First-principles data

Within r²SCAN+rVV10, a top Zr atom (originally bonded to 6 F; already out on the surface, 6.4 Å from its lattice site) carrying 4 CF3COO (the surface has 4 F fewer) on fluorinated (-111) facet of m-ZrO<sub>2</sub> carrying 18.0 F per square nanometre (on a reconstructed surface, cell area 1.33 nm²) (remark: crowded by its periodic images; includes a rearrangement of the surface; the surface has many rebuilt forms, and lower ones may exist; the surface is metastable, as it has a lower form) is found to have a Bader charge of the Zr atom of 2.86 e, a total Bader charge of the ligands of -2.84 e, an outward displacement of the Zr atom of -0.42 Å, a length of the Zr atom's shortest bond to the surface of 2.13 Å and a number of the Zr atom's remaining bonds to the surface of 2.